First-principles data

Compound & Symmetry & System & Method & Remark & Result & lab value \\
\hline
HgCdSe2 & P-4m2 & - & r2SCAN+rVV10 & - & K0 54 GPa & - \\
Re2Mn3Be & Cmcm & - & DFT-r2SCAN & - & K0 179 GPa & - \\
cerium hafnium oxide CeHf₂O₆ & P3̄1m, no. 162 & temperature: 300 & Boltzmann equation in PET-OMat, on a structure that the potential relaxed and DFT didn't & - & mean phonon thermal conductivity κph at 300 K from the Peierls-Boltzmann equation with a learned interatomic potential 7.06 W/(m·K); maximum directional lattice thermal conductivity κ_lat at T = 300 K (BTE with MLIP force constants) 7.49 W/(m·K); smallest eigenvalue of κ_lat (ML potential, phonon BTE, T = 300 K) 6.21 W/(m·K); κL anisotropy (max/min) at 300 K from the phonon BTE with an ML potential 1.21; direction-averaged LTC in the isotopically pure limit at 300 K (MLP-based phonon BTE) 7.08 W/(m·K); MLIP-predicted mean relative line width of the phonon modes at 300 K from the Peierls-Boltzmann equation 2.13 % & - \\
Zn₁₂(NH₂)₁₂ClF₁₁ & Cm, no. 8 & - & DFT-r2SCAN & - & D_calc 2.71 g cm⁻³; energy relative to competing phases 24 meV per atom; energy of cohesion 3.36 eV per atom & - \\
delafossite copper scandium oxide & R3̄m, no. 166 & temperature: 300 & Boltzmann equation in PET-MAD, on a structure that the potential relaxed and DFT didn't & - & mean phonon thermal conductivity κph at 300 K from the Peierls-Boltzmann equation with a learned interatomic potential 24.66 W/(m·K); maximum directional lattice thermal conductivity κ_lat at T = 300 K (BTE with MLIP force constants) 36.19 W/(m·K); smallest eigenvalue of κ_lat (ML potential, phonon BTE, T = 300 K) 18.90 W/(m·K); κL anisotropy (max/min) at 300 K from the phonon BTE with an ML potential 1.91; direction-averaged LTC in the isotopically pure limit at 300 K (MLP-based phonon BTE) 25.23 W/(m·K); MLIP-predicted mean relative line width of the phonon modes at 300 K from the Peierls-Boltzmann equation 1.50 % & - \\
yttrium niobium nitride YNbN₂ & P6₃/mmc, no. 194 & - & DFT-HSE06 & - & computed bandgap energy 0.34 eV & - \\
lithium cadmium tin antimonide Li₅Cd₄SnSb₃ & P4̄2m, no. 111 & (101) face & DFT-r2SCAN & - & surface formation energy 0.48 J/m^2 & - \\
Ru₃OsGa₄Al₄ intermetallic & P3₂12, no. 153 & - & DFT-r2SCAN & - & magnetic moment per atom 0.00 μ_B/atom & - \\
yttrium cobalt carbide YCoC & P4₂/mmc, no. 131 & - & DFT-r2SCAN & - & D_calc 5.80 g cm⁻³; energy relative to competing phases -45 meV per atom; Fermi-level density of states 0.23 per eV per atom & - \\
cesium cobalt copper arsenide Cs₅Co₉CuAs₁₀ & P4/n, no. 85 & - & DFT-r2SCAN & - & formation energy -0.35 eV per atom & - \\
half-Heusler ZrPdPb & - & - & DFT-HSE06 & - & computed bandgap energy 0.52 eV & - \\
Ca2C3 & I-43d & (411) surface & DFT-r2SCAN & - & surface formation energy 0.82 J/m^2 & - \\
NiSi(BO₃)₂ & R3̄, no. 148 & temperature: 300 & r2SCAN+U & without scattering by spins & lattice thermal conductivity along the most conductive direction at 300 K (BTE, r2SCAN+U) 25.69 W/(m·K); κl,avg (300 K, isotopically pure, BTE, r²SCAN+U) 23.99 W/(m·K); lattice thermal conductivity along the a axis at 300 K from the Boltzmann transport equation with r2SCAN+U 25.69 W/(m·K); κ_lat,b (300 K, BTE, r²SCAN+U) 25.69 W/(m·K); phonon thermal conductivity in the c direction at 300 K from the BTE with r2SCAN+U force constants 18.73 W/(m·K) & - \\
Li₂AgBi intermetallic & F4̄3m, no. 216 & - & DFT-r2SCAN & - & magnetic moment per atom 0.00 μ_B/atom & - \\
chromium titanium oxide Cr₂Ti₂O₇ & P1̄, no. 2 & - & HSEsol, of the electrons alone, at long wavelengths & - & n 2.311; birefringence magnitude 0.123 & - \\
MgZnSb4 & F222 & temperature: 600, bands: hse06, carriers: holes, doping: 19 & strained cells' levels (r2SCAN, without spin-orbit coupling) & - & hole deformation potential Ξh 1.8 eV & - \\
zirconium niobium carbide ZrNb₂C₃ & I4/mmm, no. 139 & - & DFT-r2SCAN & - & formation energy -0.75 eV per atom & - \\
potassium lithium yttrium phosphide KLi₂YP₂ & P3̄m1, no. 164 & - & DFT-HSE06 & - & n-type Fermi surface complexity factor Nv*K* from HSE06 11.3; smallest principal electron effective mass (HSE06) 0.59 m₀; maximum eigenvalue of the electron effective mass tensor at the HSE06 level 2.73 m₀; HSE06 minimum direct CB1–CB2 splitting near the CBM 1.27 eV; assured electron Fermi-surface complexity factor Nv*K* at the HSE06 level 11.3; assured electron density-of-states effective mass (HSE06) 4.01 m₀ & - \\
gold aluminum telluride AuAlTe₂ & I4̄2d, no. 122 & - & DFT-r2SCAN & - & K0 56 GPa & - \\
Sr₂CaTi₃Pd₆Sb₆ & Fdd2, no. 43 & - & DFT-r2SCAN & - & average volume per atom 22.5 Å³/atom & - \\
tantalum carbide & R3̄m, no. 166 & - & DFT-r2SCAN & - & formation energy -0.68 eV per atom & TaC (Fm-3m): formation enthalpy = -143.09 kJ/mol (298 K) \\
KAu₈Ga₁₄ intermetallic & P3̄m1, no. 164 & - & r2SCAN+rVV10 & - & average volume per atom 20.0 Å³/atom & - \\
lanthanum molybdenum oxide LaMoO₄ & C2/c, no. 15 & - & r2SCAN+U & - & maximum magnetic moment on an individual atom 0.48 μ_B; μ0M 0.00 T; energy by which FM order is favored over the best competing order -2 meV per magnetic atom & - \\
delafossite silver ferrite & R3̄m, no. 166 & temperature: 300, grain: 50 & Boltzmann equation in r2SCAN+U & - & average frequency-normalised phonon broadening at 300 K from r2SCAN+U Boltzmann transport calculations 1.74 %; proportion of κ_lat due to intermode phonon tunnelling at 300 K (Boltzmann transport, r²SCAN+U) 0.69 % & - \\